First-principles data

Compound; Case; Method; Remark; Result
clean TiN(100); reaction AlH3(NMe3) → AlH3* + NMe3* (AlH3(NMe3) = trihydrido(trimethylamine)aluminium), 1.16 nm² cell; optB88-vdW//r²SCAN+rVV10; "r2SCAN+rVV10 missed its lab check on barriers; a lower path may exist; its electronic state is in doubt; the saddle may be that of another motion"; "activation barrier (from the adsorbed state) 0.53 eV; transition-state energy (relative to the separated reactants) -1.41 eV"
W(110)-(2×1)-O (0.5 ML, threefold hollow sites); inhibitor layer of butanethiol (bound by BuSH → C4H9S* + ½ H2), 1.70 nm² cell; rev-vdW-DF2//r²SCAN+rVV10; r2SCAN+rVV10 missed its lab check on layers' densities and losses; saturation coverage (until sites run out or further molecules gain over 1.3 eV less than the first) 5.3 molecules per nm²
amorphous HfO2 with 6.7 OH per nm²; reaction MoOCl4 → MoOCl3* + Cl*, 1.19 nm² cell; optB88-vdW//r²SCAN+rVV10; "not checked against measurements; one patch of a glass that a learned potential made; other bonds change too"; reaction energy (from the separated reactants to the adsorbed products, with the surface annealed) -2.17 eV
α-cristobalite SiO2(101) with 4.9 single silanols per nm²; reaction O-H* + Hf(MeCp)2Me(OMe) → O-Hf(MeCp)2(OMe)* + CH4 (Hf(MeCp)2Me(OMe) = methoxo(methyl)bis(methylcyclopentadienyl)hafnium), 1.63 nm² cell, gas at 10 Pa; transition-state theory on rev-vdW-DF2//r²SCAN+rVV10; "this method missed its lab check on sticking probabilities; an upper limit; with estimated vibrations"; log10 of the rate constant of the reaction from the adsorbed state in s⁻¹ (250 °C) 2.6
non-crystalline Si3N4 with 4.3 surface NH2 and 4.3 surface NH per square nanometer; "tricarbonyl(trimethylenemethane)ruthenium adsorbed on a full inhibitor layer of phenol (bound by phenol → C6H5O* + H*; 1.7 per nm²), 1.16 nm² cell"; optB88-vdW//r²SCAN+rVV10; "not checked against measurements; one patch of a glass that a learned potential made; the slab has a lower form"; molecular adsorption energy (negative if bound) -0.95 eV
clean Cu(111); "reaction [C3H2N2]H* + Ru(EtCp)2 → [C3H2N2]Ru(EtCp)* + EtCpH (Ru(EtCp)2 = bis(ethylcyclopentadienyl)ruthenium) at a full inhibitor layer of imidazole (bound by imidazole → C3H3N2* + ½ H2; 6.1 per nm²), less one molecule per cell,, 1.48 nm² cell"; optB88-vdW//r²SCAN+rVV10; "not checked against measurements; a spectator ligand has slipped on or left its metal"; reaction energy (from the separated reactants to the adsorbed products) 2.62 eV
clean Ru(0001); "reaction Al(iBu)3 → Al(iBu)2* + iBu* (Al(iBu)3 = triisobutylaluminium) at a full inhibitor layer of butanethiol (bound by BuSH → C4H9S* + ½ H2; 5.7 per nm²), less one molecule per cell,, 1.57 nm² cell, gas at 10 Pa"; transition-state theory on optB88-vdW//r²SCAN+rVV10; "not checked against measurements; from a constrained structure, not a true saddle; with estimated vibrations"; log10 of the rate constant of the reaction from the adsorbed state in s⁻¹ (250 °C) -28.8
clean Pt(111); reaction Ru(EtCp)(NC4H4) → Ru(EtCp)* + NC4H4* (Ru(EtCp)(NC4H4) = (ethylcyclopentadienyl)(pyrrolyl)ruthenium), 1.07 nm² cell, gas at 10 Pa; transition-state theory on optB88-vdW//r²SCAN+rVV10; "r2SCAN+rVV10 missed its lab check on sticking probabilities; a lower, reacted state exists; its electronic state is in doubt; with estimated vibrations"; log10 of the rate constant of the reaction from the adsorbed state in s⁻¹ (250 °C) 7.6